Simulation summary

DFT (r2SCAN) run on TiPt9Ga2 in P4/mmm finished: d_NN(Pt–Ga) = 2.73 angstrom, Pt–Pt nearest-neighbor distance = 2.74 angstrom, d_NN(Ti–Pt) = 2.74 angstrom
r2SCAN with spin–orbit coupling run on VCo6Al5 in #65 finished: magnetocrystalline anisotropy coefficient = 0.038 MJ/m³, magnetocrystalline anisotropy energy = 0.0055 meV per magnetic atom
DFT (r2SCAN) run on Ag2RhF6 in #136 finished: Curie temperature (Tc) = 85 K, MFA critical temperature T_c = 101 K, Θ_CW = 101 K, spin wave (SW) bandwidth W_SW = 67 meV
DFT (r2SCAN) run on Na3MnV3S8 in #166 finished: in-plane (ab) hole effective mass = 3.0 m₀, m_h* along c = 2.3 m₀
r2SCAN+U run on La2CuPtO6 in #14 finished: d_NN(Cu–O) = 1.95 angstrom, d_NN(Pt–O) = 2.03 angstrom, d_NN(La–O) = 2.42 angstrom
r2SCAN+rVV10 run on C17H15N3O4S in #2 finished: V/N = 9 Å³ per atom
DFT (r2SCAN) run on Ca2MgAu2Ga3 in #8 finished: plasma energy = 4.32 eV, root mean square (RMS) electron velocity on the Fermi surface = 5.98 ×10⁵ m/s, ρ·λ = 17.4 ×10⁻¹⁶ Ω m², smallest intraband plasma frequency = 3.68 eV, largest principal plasma frequency = 4.91 eV, best-axis ρλ = 13.7 ×10⁻¹⁶ Ω m²
DFT (r2SCAN) run on Hf4Co7Si6 in #229 finished: real part of the relative permittivity at 633 nm = 2.9, dielectric loss factor ε″ at 633 nm wavelength = 29
r2SCAN+rVV10 run on CsZr2Br9 in #13 finished: main component V_zz of the EFG tensor at Cs = 1.59 ×10²¹ V/m², η of the EFG at Cs = 0.08, absolute value of eQV_zz/h at the cesium nucleus = 0.132 MHz, frequency of the uppermost Cs NQR line = 0.028 MHz, main component V_zz of the EFG tensor at Zr = 1.62 ×10²¹ V/m², η of the EFG at Zr = 0.51
hybrid DFT (HSE06) run on C14H22CoN4O10 in P-1 finished: computed band gap = 4.4 eV
DFT (r2SCAN) run on YRh3In2 in #164 finished: unscreened Drude plasma frequency ħω_p = 2.93 eV, lowest principal unscreened plasma frequency = 2.19 eV, lowest bulk plasmon energy = 13.29 eV, solar absorptance α_s (opaque) = 46 %, light transmittance τ_v of a 10 nm layer = 27 %, bandwidth of hyperbolic dispersion = 0.00 eV
DFT (r2SCAN) run on Ti5Mn in #123 finished: spectral position of the reflectivity minimum = 670 nm, R_min at the reflectivity dip = 49 %
DFT (r2SCAN) run on V4Mo3Cr in P4/mmm finished: E_f = -0.1 eV/atom
r2SCAN+rVV10 run on La4AsP2S in #74 finished: compression modulus = 79 GPa
DFT (r2SCAN) run on Cu2NiGe in #139 finished: imaginary part of the interband dielectric function at 0.5 eV = 15, imaginary part of the interband dielectric function at 0.75 eV = 14, imaginary part of the interband dielectric function at 1 eV = 25, imaginary part of the interband dielectric function at 1.25 eV = 27, imaginary part of the interband dielectric function at 1.5 eV = 26, imaginary part of the interband dielectric function at 2 eV = 14
DFT (r2SCAN) run on Na4OI2 in I4/mmm finished: compression modulus = 24 GPa; vs lab value: bulk modulus 52 GPa (tetragonal)
DFT (r2SCAN) run on TiMoC2 in #160 finished: shear modulus G = 219 GPa, Young's modulus E = 532 GPa, ν = 0.21, theoretical density = 6.79 g/cm^3, B = 309 GPa, universal anisotropy factor A_U = 0.03
DFT (r2SCAN) run on NaLi2Np2O7 in I4/mmm finished: d_NN(Np–O) = 1.96 angstrom, d_NN(Li–O) = 2.15 angstrom, d_NN(Na–O) = 2.95 angstrom
DFT (r2SCAN) run on Rb3Ru2O6 in #146 finished: computed lowest direct bandgap = 0.69 eV
r2SCAN with spin–orbit coupling run on C12H8CdCl2N2 in #15 finished: valence-band spin splitting = 0.00 meV, valence-band linear Rashba/Dresselhaus spin-splitting coefficient = 0.00 eV Å, spin splitting of the conduction band = 0.00 meV, conduction-band spin-splitting coefficient α = 0.00 eV Å
DFT (r2SCAN) run on BaCa2Zn in #99 finished: E_f = -0.1 eV/atom
DFT (r2SCAN) run on LaAuSn2 in #11 finished: 11 component of the elastic stiffness tensor in Voigt notation = 78.3 GPa, 12 component of the elastic stiffness tensor in Voigt notation = 46.4 GPa, 13 component of the elastic stiffness tensor in Voigt notation = 36.4 GPa, 22 component of the elastic stiffness tensor in Voigt notation = 114 GPa, 23 component of the elastic stiffness tensor in Voigt notation = 47.1 GPa, 33 component of the elastic stiffness tensor in Voigt notation = 122 GPa
r2SCAN+rVV10 run on Ba4PtAg in #15 finished: total spin magnetic moment with spin-orbit coupling = 0.33 μB per formula unit
r2SCAN with spin–orbit coupling run on C2H11N2O4P in #14 finished: r2SCAN-calculated gap including spin-orbit effects = 5.70 eV